We ran r2SCAN+U+rVV10 on tetragonal Cs2MnBr2Cl4 (#139) and found that its E above hull is 41 meV per atom and its crystallographic density D_x is 3.84 g/cm3.
We ran r2SCAN on tetragonal Zn3Al12Ge (#123) and found that its unscreened plasma energy of the conduction electrons is 10.19 eV, its minimum principal-axis bare plasma energy ħω_p,min is 9.92 eV, its lowest plasmon energy ħω_pl is 15.91 eV, its plasmonic quality factor −ε_1/ε_2 at 633 nm is 1.4, its α_s (opaque sample) is 10 % and its daylight transmittance of a 10 nm film is 7 %.
When cubic Ca2AgSb (#225) is calculated with r2SCAN+rVV10, the elastic stiffness C11 is 88.6 GPa, the elastic stiffness C12 is 23.5 GPa and the elastic stiffness C44 is 27.8 GPa.
We ran r2SCAN+U on trigonal PbCuNiF6 (#163) and found that its energy separation to the next valence band of the same spin is 0.00 eV.
We ran r2SCAN shifted to the HSE06 gap with spin–orbit coupling on orthorhombic Bi3NF6 (#57) and found that its n (E ∥ a, λ = 589 nm) is 2.07, its refractive index for 589 nm light polarised parallel to the b-axis is 2.18 and its refractive index for 589 nm light polarised parallel to the c-axis is 2.05.
We ran r2SCAN on NbIrPd (Cmcm) and found that its ⟨V_Bader⟩(Nb) is 12.1 Å3, its ⟨V_Bader⟩(Ir) is 18.9 Å3 and its ⟨V_Bader⟩(Pd) is 15.8 Å3.
We ran r2SCAN on hexagonal Nb3SeS3 (#176) (remark: metallic, and in good metals electrons carry most of the heat) and found that its B/G is 1.73, its longitudinal sound velocity is 5.36 km/s, its S-wave velocity V_S is 3.06 km/s, its v_m is 3.40 km/s, its Debye characteristic temperature is 370 K and its amorphous limit of the lattice thermal conductivity is 0.85 W/mK.
When tetragonal Sr2AuZn7 (#115) is calculated with r2SCAN, the ρλ along the worst axis is 19.8 ×10⁻¹⁶ Ω m².
We ran HSE06 on triclinic C16H12O5S (#2) and found that its calculated smallest direct band-gap energy E_g,dir is 3.55 eV and its calculated fundamental gap including spin–orbit effects is 3.53 eV.
We ran r2SCAN on triclinic TiNb4V (#2) and found that its elastic stiffness C44 is 29.3 GPa, its elastic stiffness C55 is 32.0 GPa, its elastic stiffness C66 is 22.4 GPa, its elastic stiffness C14 is -5.4 GPa, its elastic stiffness C15 is 4.2 GPa and its elastic stiffness C16 is -8.8 GPa.
We ran r2SCAN+U on K3PuF6 (P21/c) and found that its calculated band-gap energy is 2.31 eV.
We ran r2SCAN on hexagonal Y3PtGa5 (#189) and found that its mean Bader charge on yttrium atoms is 1.61 e, its mean Bader charge on platinum atoms is -1.69 e and its mean Bader charge on gallium atoms is -0.62 e.
We ran r2SCAN+rVV10 on orthorhombic InCrSe3 (#36) and found that its in-plane effective electron mass m*_e,∥ is 8.0 m0, its DOS effective mass m_d* of the conduction band is 9.2 m0, its electron effective density of states (Nc) at 300 K is 7e+20 cm^-3, its energy of the next same-spin conduction band above the lowest conduction band is 0.19 eV, its hole effective mass m_h* is 0.57 m0 and its in-plane hole effective mass is 1.1 m0.
We ran r2SCAN on tetragonal Fe2Rh4GaAl (#123) and found that its density of states at the Fermi level is 0.91 per eV per atom.
When monoclinic Sr2LaOsO6 (#14) is calculated with r2SCAN, the energy separation to the next valence band of the same spin is 0.08 eV.
We ran r2SCAN on monoclinic K2CaHgF6 (#14) and found that its EFG tensor eigenvalue V_zz for K is -1.19 ×10²¹ V/m², its EFG asymmetry parameter η at the K site is 0.23, its K NQCC (absolute value) is 1.73 MHz, its highest-frequency K NQR line is 0.874 MHz, its EFG tensor eigenvalue V_zz for Ca is 0.40 ×10²¹ V/m² and its EFG asymmetry parameter η at the Ca site is 0.69.
We ran r2SCAN shifted to the HSE06 gap on orthorhombic Ag2PuF6 (#71) and found that its n (E ∥ a, λ = 589 nm) is 1.71, its refractive index for 589 nm light polarised parallel to the b-axis is 1.76 and its refractive index for 589 nm light polarised parallel to the c-axis is 1.80.
When TiPt12Ga3 (P4/mmm) is calculated with r2SCAN, the Ti 3d orbital occupancy per atom is 2.8, the centre of gravity of the occupied Ti 3d states with respect to the Fermi energy is -3.13 eV, the Pt 5d orbital occupancy per atom is 8.9, the centre of gravity of the occupied Pt 5d states with respect to the Fermi energy is -3.58 eV, the Ga 4s orbital occupancy per atom is 1.3 and the centre of gravity of the occupied Ga 4s states with respect to the Fermi energy is -6.85 eV.
When hexagonal RbGe3TaO9 (#188) is calculated with HSE06, the calculated band-gap energy is 5.53 eV.
When tetragonal Y2ScAuO (#123) is calculated with r2SCAN, the cell volume per atom is 19.4 Å^3/atom.
We ran r2SCAN+U on monoclinic La2FeGaO6 (#14) and found that its Ga 4s orbital occupancy per atom is 0.5, its centre of gravity of the occupied Ga 4s states with respect to the top of the valence band is -6.41 eV, its Ga 4p orbital occupancy per atom is 0.7, its centre of gravity of the occupied Ga 4p states with respect to the top of the valence band is -4.16 eV, its O 2p orbital occupancy per atom is 4.9 and its centre of gravity of the occupied O 2p states with respect to the top of the valence band is -2.54 eV.
We ran r2SCAN+U+rVV10 on monoclinic Ag2MnBr5 (#8) and found that its nearest-neighbour Mn–Br distance is 2.58 angstrom and its nearest-neighbour Ag–Br distance is 2.63 angstrom.
We ran r2SCAN on GdAlO3 perovskite (#62) and found that its EFG tensor eigenvalue V_zz for Gd is -13.3 ×10²¹ V/m², its EFG asymmetry parameter η at the Gd site is 0.42, its Gd NQCC (absolute value) is 409 MHz, its highest-frequency Gd NQR line is 210 MHz, its EFG tensor eigenvalue V_zz for Al is 0.166 ×10²¹ V/m² and its EFG asymmetry parameter η at the Al site is 0.95.
When tetragonal LaMg2GaSi (#107) is calculated with r2SCAN, the elastic stiffness C11 is 115 GPa, the elastic stiffness C12 is 39.1 GPa, the elastic stiffness C13 is 40.1 GPa, the elastic stiffness C33 is 107 GPa, the elastic stiffness C44 is 49.3 GPa and the elastic stiffness C66 is 51.2 GPa.
We ran r2SCAN on orthorhombic Ni8PtGe2 (#71) and found that its formation energy from the elements is -0.13 eV atom⁻¹.
When orthorhombic BaAg2AuZn (#44) is calculated with r2SCAN, the hyperbolic window width is 0.00 eV and the mean ε2 over 800–2500 nm (interband only, no Drude term) is 29.
We ran HSE06 on triclinic Cu3O2Cl2 (#2) and found that its calculated band-gap energy is 2.65 eV.
When double perovskite NaSm2IrO6 is calculated with r2SCAN (remark: 4f levels left out; 4f moments left out), the band-gap shift per unit pressure is -6.4 meV/GPa, the calculated band gap volume deformation potential is 0.82 eV, the calculated rate of change of the minimum vertical gap with the natural logarithm of volume is 0.82 eV, the volume dependence of the magnetic moment, ∂ln m/∂ln V is 0.13 and the bulk modulus under hydrostatic loading is 129 GPa.
When monoclinic InIBr (#5) is calculated with HSE06, the calculated band-gap energy is 2.82 eV.
When AgZn6Al (P4/mmm) is calculated with r2SCAN, the nearest-neighbour Zn–Al distance is 2.73 angstrom, the nearest-neighbour Zn–Zn distance is 2.73 angstrom and the nearest-neighbour Ag–Zn distance is 2.77 angstrom.
When KRuInH6 (P312) is calculated with r2SCAN, the In 5p orbital occupancy per atom is 1.6, the centre of gravity of the occupied In 5p states with respect to the top of the valence band is -2.92 eV, the H 1s orbital occupancy per atom is 1.1 and the centre of gravity of the occupied H 1s states with respect to the top of the valence band is -3.03 eV.
We ran r2SCAN on tetragonal SrPdCuGa2 (#129) and found that its Ga 4p orbital occupancy per atom is 2.5 and its centre of gravity of the occupied Ga 4p states with respect to the Fermi energy is -2.54 eV.